At the r²SCAN level, BaSrCaS3 (barium strontium calcium sulfide) (C2/m, monoclinic) shows a mean nearest-neighbour (NN) distance of barium for a coordination number of 6 of 3.115 Å and a mean nearest-neighbour (NN) distance of strontium for a coordination number of 6 of 3.059 Å.
According to r²SCAN, BaSr3SbBr5 (Imm2, orthorhombic) has a mean nearest-neighbour (NN) distance of barium for a coordination number of 6 of 3.358 Å.
According to r²SCAN, Ba2SrAu3O6 (barium strontium gold oxide) (C2/m, monoclinic) has a mean nearest-neighbour (NN) distance of barium for a coordination number of 6 of 2.669 Å and a mean nearest-neighbour (NN) distance of strontium for a coordination number of 6 of 2.518 Å.